Calculated properties

(101) surface of α-cristobalite SiO$_{2}$ with 4.9 Q³ silanols per nm², reaction O-NbF4* + H2O → O-NbF3(OH)* + HF (co-reactant's ligand exchange; following O-H* + NbF5 → O-NbF4* + HF; the grafted Nb is bonded to one O and one OH of the surface), 1.63 nm² surface cell
functional: r2SCAN+rVV10
remark: so low a frequency is only rough
lower limit for the imaginary reaction-coordinate frequency of the activated complex: 48 1/cm

breaking of the Ge-O bond in a cluster model of SiGe, Ge(SiH$_{3}$)$_{3}$-OH, on reaction with HCl in the aqueous phase, associative route in 1 M pre-associated etchant with 3 extra explicit solvent waters
functional: ωB97M-V/SMD//B3LYP-D4
remark: this method missed its lab check
ΔE‡_elec(gas) contribution to ΔG‡ (25 °C): -69.7 kJ mol⁻¹
implicit solvation term in ΔG‡ (25 °C): 27.6 kJ mol⁻¹
contribution of the zero-point energy change to the free energy of activation at 25 °C: 9.6 kJ mol⁻¹
thermal enthalpy contribution to the Gibbs free energy of activation at 25 °C: 3.6 kJ mol⁻¹
−TΔS‡ at 25 °C: 46.3 kJ mol⁻¹